Formula, Case, Method, Remark, Potential energy of interaction with the atoms 0.3 Å apart [eV], Potential energy of interaction with the atoms 0.35 Å apart [eV], Potential energy of interaction with the atoms 0.4 Å apart [eV], Potential energy of interaction with the atoms 0.45 Å apart [eV], Potential energy of interaction with the atoms 0.5 Å apart [eV], Potential energy of interaction with the atoms 0.6 Å apart [eV]
an isolated pair of neutral Br and Sr atoms, "lowest electronic state found, relative to the separate atoms", scalar-relativistic PBE0, not checked against measurements, 8470.5, 5728.4, 3963.2, 2850.6, 2127.0, 1149.9